DFT results

Compound, Symmetry, Functional, Bulk modulus [GPa]
dysprosium scandium sulfide (DyScS₃), Pnma, r2SCAN+rVV10, 85
magnesium nickel oxide (MgNiO₃), R3c, r2SCAN+U, 198
rhodium gold germanide (RhAuGe₂), P-3m1, r²SCAN, 135
intermetallic NaCu₂Sn, R-3m, r2SCAN+rVV10, 26
MgZnGeSeBrCl₃, Pm, r²SCAN, 13
Ni2P, P-62m, r²SCAN, 209
intermetallic Mg₂RhPd, Fm-3m, r²SCAN, 118
K₃Fe₆Co₁₈GeP₁₄, Cmm2, r²SCAN, 94
Ti₈MoC₆Sb₂, Cm, PBEsol, 165
intermetallic CaAl₃, R-3m, r²SCAN, 64
strontium calcium nitride (SrCa₂N₂), Ibca, r2SCAN+U, 65
Nb₈O₉N₇, P1, r²SCAN, 261
TiW8Si, Cmmm, r²SCAN, 270
actinium aluminum oxide (Ac₃AlO₆), Cmc2₁, r²SCAN, 112
orthorhombic lanthanum dititanate, Cmc2₁, r2SCAN+U, 146
bismuth indium sulfide (Bi₂In₃S₇), Cmc2₁, r2SCAN+rVV10, 60